Simulation summary

According to r²SCAN, CaAuBi (P63mc) (+1.5% biaxial strain in the (0001) plane) has a lattice constant a of 4.880 Å, a lattice constant c of 7.781 Å, a density of 9.229 g/cm³, a mean distance to the nearest neighbour of 2.996 Å, a shortest distance from Au to its first shell of neighbours of 2.938 Å and a longest distance from Au to its first shell of neighbours of 3.113 Å.

At the r²SCAN level, SrCa$_3$Cu$_4$ (P3m1) (-1% [1$\bar{1}$00] uniaxial strain) shows a lattice constant a of 4.161 Å, a lattice constant c of 14.55 Å, a density of 3.491 g/cm³, a mean distance to the nearest neighbour of 2.726 Å, a shortest distance from Sr to its first shell of neighbours of 3.165 Å and a longest distance from Sr to its first shell of neighbours of 3.194 Å.

According to GGA-PBEsol, Hg$_2$Ge$_2$SeS (Pmm2) has a lattice constant a of 3.624 Å, a lattice constant b of 5.417 Å, a lattice constant c of 7.277 Å, a density of 7.642 g/cm³ and a mean distance to the nearest neighbour of 2.684 Å.

At the r²SCAN level, W$_2$B (I4/mcm) (-0.75% [001] uniaxial strain) shows a lattice constant a of 5.573 Å, a lattice constant c of 4.725 Å, a density of 17.13 g/cm³, a mean distance to the nearest neighbour of 2.376 Å, a shortest distance from B to its first shell of neighbours of 2.362 Å and a longest distance from B to its first shell of neighbours of 2.383 Å. Experimentally, unstrained W2B (I4/mcm) has a density of 17.09 g/cm³. Experimentally, unstrained W2B (γ, tetragonal, I4/mcm) has a = 5.564, c = 4.74 Å.

At the rev-vdW-DF2 level, Ca$_2$MnI$_6$ (P$\bar{3}$1m) (P = 1 GPa) shows a lattice constant a of 7.416 Å, a lattice constant c of 6.743 Å, a density of 4.636 g/cm³, a mean distance to the nearest neighbour of 2.950 Å, a shortest distance from I to its first shell of neighbours of 2.913 Å and a longest distance from I to its first shell of neighbours of 3.082 Å.

At the r²SCAN level, Ni$_2$Ge$_3$Si (Aem2) shows a lattice constant a of 5.655 Å, a lattice constant b of 10.76 Å, a lattice constant c of 5.654 Å, a density of 7.016 g/cm³ and a mean distance to the nearest neighbour of 2.436 Å.

At the r2SCAN+D3(BJ) level, Pt$_3$ZrTeSe$_7$ (P3m1) (P = 0.5 GPa) shows a lattice constant a of 3.774 Å, a lattice constant c of 21.77 Å, a density of 8.390 g/cm³, a mean distance to the nearest neighbour of 2.576 Å, a shortest distance from Se to its first shell of neighbours of 2.517 Å and a longest distance from Se to its first shell of neighbours of 2.691 Å.

According to r2SCAN+D3(BJ), WReS$_2$Se$_2$ (P3m1) has a lattice constant a of 3.245 Å, a lattice constant c of 12.55 Å, a density of 8.590 g/cm³ and a mean distance to the nearest neighbour of 2.438 Å.